DFT results

Task: estimate the transition-state theory on rev-vdW-DF2//r2SCAN+rVV10 result for the reaction O-H* + WF6 → O-WF5* + HF at a full inhibitor layer of aniline (bound by aniline + OH* → C6H6N* + H2O; 4.5 per nm²), less one molecule per cell, on OH-terminated amorphous Al2O3 (7.2 OH nm⁻²) (A = 1.11 nm², P = 10 Pa) (remark: not checked against measurements; from a constrained structure, not a true saddle; one patch of a glass that a learned potential made; the slab has a lower form; the true top may be higher; with estimated vibrations).
Answer: log10(k/s⁻¹) from the adsorbed state at 400 °C 0.9

Task: estimate the transition-state theory on HSE06-D3(BJ)//r2SCAN+rVV10 result for the reaction N-H* + SiMe3(NMe2) → N-SiMe3* + HNMe2 (SiMe3(NMe2) = (dimethylamino)trimethylsilane) on (0001)-oriented β-Si3N4 surface exposing 6.0 Si-H sites/nm² and 6.0 NH sites/nm² (A = 1.50 nm², P = 10 Pa) (remark: r2SCAN+rVV10 missed its lab check on sticking probabilities).
Answer: log10(k/s⁻¹) from the adsorbed state at 250 °C -12.2

Task: estimate the transition-state theory on rev-vdW-DF2//r2SCAN+rVV10 result for the reaction AlEt3 → AlEt2* + Et* (AlEt3 = triethylaluminium) at a full inhibitor layer of aniline (bound by aniline → C6H6N* + ½ H2; 2.0 per nm²), less one molecule per cell, on bare W(110) (1.48 nm² cell, gas at 10 Pa) (remark: not checked against measurements; an unconfirmed saddle; with estimated vibrations).
Answer: log10(k/s⁻¹) from the adsorbed state at 250 °C 11.6

Q: What does transition-state theory on HSE06-D3(BJ)//r2SCAN+rVV10 give for the reaction O-[C8H11O2Si]* + Ru(EtCp)2 → O-Ru(EtCp)* + [C8H11O2Si]EtCp (Ru(EtCp)2 = bis(ethylcyclopentadienyl)ruthenium) at a full inhibitor layer of trimethoxy(phenyl)silane (bound by SiPh(OMe)3 + H* → SiC8H11O2* + CH4O; 2.1 per nm²) on OH-terminated amorphous SiO2 (4.1 OH nm⁻²) (A = 1.45 nm², P = 10 Pa) (remark: not checked against measurements; a higher saddle may lie on the way; from a constrained structure, not a true saddle; one patch of a glass that a learned potential made; the slab has a lower form; with estimated vibrations)?
A: The log10(k/s⁻¹) from the adsorbed state at 250 °C is -29.7.

Q: What does transition-state theory on rev-vdW-DF2//r2SCAN+rVV10 give for the reaction HfCp(OMe)3 → Hf(C5H5)(OMe)2* + OMe* (HfCp(OMe)3 = (cyclopentadienyl)trimethoxohafnium) at a full inhibitor layer of (dimethylamino)trimethylsilane (bound by SiMe3(NMe2) → SiC5H14N* + ½ H2; 1.9 per nm²) on bare Ru(0001) (1.57 nm² cell, gas at 10 Pa) (remark: not checked against measurements; from a constrained structure, not a true saddle; the inhibitors move aside, over an unknown barrier; with estimated vibrations)?
A: The log10(k/s⁻¹) from the adsorbed state at 250 °C is 7.1.

Task: estimate the transition-state theory on HSE06-D3(BJ)//r2SCAN+rVV10 result for the reaction O-[C4H12NSi]* + Hf(MeCp)2Me(OMe) → O-Hf(MeCp)2(OMe)* + [C4H12NSi]Me (Hf(MeCp)2Me(OMe) = methoxo(methyl)bis(methylcyclopentadienyl)hafnium) at a full inhibitor layer of bis(dimethylamino)dimethylsilane (bound by SiMe2(NMe2)2 + H* → SiC4H12N* + C2H7N; 1.7 per nm²) on OH-terminated amorphous HfO2 (6.7 OH nm⁻²) (A = 1.19 nm², P = 10 Pa) (remark: not checked against measurements; from a constrained structure, not a true saddle; one patch of a glass that a learned potential made; other bonds change too; with estimated vibrations).
Answer: log10(k/s⁻¹) from the adsorbed state at 250 °C -28.1